Calculated properties

SrMgCuAs2 (P3m1) by RPBE => density of states within about 0.2 eV of the Fermi level 0.502 states/eV per atom
TaWS4 (P-6m2) by optB88-vdW => density of states within about 0.2 eV of the Fermi level 0.398 states/eV per atom
NbWCo6 (P-6m2), +2.4% biaxial strain in the (0001) plane by LDA (VWN) => density of states within about 0.2 eV of the Fermi level 0.988 states/eV per atom
InAlSb2 (Cm), -1% biaxial strain in the (100) plane by DFT-PBE => density of states within about 0.2 eV of the Fermi level 0.431 states/eV per atom, energy relative to the unstrained cell 1.815 meV/atom, mean in-plane stress, positive in tension -0.901 GPa
MoReS4, isolated sheet, +2.4% biaxial strain in its plane by DFT-r2SCAN => density of states within about 0.2 eV of the Fermi level 0.514 states/eV per atom
MnCo2 (P-3m1), +2% uniaxial strain along [1-100], other dimensions held by DFT-PBEsol => density of states within about 0.2 eV of the Fermi level 1.605 states/eV per atom, mean Fermi velocity 2.752 10⁵ m/s, energy relative to the unstrained cell 6.560 meV/atom, uniaxial stress, positive in tension 10.36 GPa
Ga2ScAlO6 (P4/mmm) by DFT-PBEsol => density of states within about 0.2 eV of the Fermi level 0.606 states/eV per atom
CuCrTe2 (P-4m2), +2% uniaxial strain along [100], other dimensions held by DFT-PBEsol => density of states within about 0.2 eV of the Fermi level 0.499 states/eV per atom, spin polarisation near the Fermi level 99.29 %, largest spin moment on one atom 3.176 μB, energy relative to the unstrained cell 2.353 meV/atom, uniaxial stress, positive in tension 1.516 GPa
YMg3Si2 (P6/mmm), at 1.5 GPa by DFT (LDA) => density of states within about 0.2 eV of the Fermi level 0.445 states/eV per atom
HfNbN2 (P4/mmm) by rev-vdW-DF2 => density of states within about 0.2 eV of the Fermi level 0.417 states/eV per atom, mean Fermi velocity 8.784 10⁵ m/s
TaTiRu2 (P4/mmm), +1.5% biaxial strain in the (100) plane by DFT (LDA) => density of states within about 0.2 eV of the Fermi level 0.793 states/eV per atom, energy relative to the unstrained cell 8.127 meV/atom, mean in-plane stress, positive in tension 5.848 GPa
SnSi3C2Ge2 (Pmm2), +2.4% biaxial strain in the (100) plane by DFT-PBEsol => density of states within about 0.2 eV of the Fermi level 0.232 states/eV per atom, energy relative to the unstrained cell 11.36 meV/atom, mean in-plane stress, positive in tension 4.538 GPa